Simulation summary

MgPbSn2Se4 (P2/m, #10) (strained +3.6% in shear between [100] and [010]) was studied in HSE06, where its computed band gap equals 0.00 eV. 3R-calcium digermanide (R-3m, #166) was studied in GGA-PBEsol, where its elastic Debye temperature equals 351.6 K. Within r²SCAN, ordered In0.5Al0.5As0.5Sb0.5 (Pmc2_1, #26) is found to have a volume of 28.7 Å³/atom. Within WC, MnFe5PtPd (Amm2, #38) is found to have a net moment of 2.16 μB/atom. Within GGA-PBEsol, MgZn2S3 (I-4m2, #119) is found to have an energy of formation of -1.00 eV/atom. Hg6ZnCd5Se4Te8 (Fmm2) was studied in r²SCAN, where its energy of formation equals -0.42 eV/atom. BaVAs2O8 (C2/m) (+0.5% biaxial strain in the (001) plane) was studied in HSE06, where its largest spin moment on one atom equals 0.985 μB. Within B1WC, Si2C3 (C2/m, #12) (under uniaxial strain of -1% in the [100] direction) is found to have a computed smallest direct gap of 2.556 eV.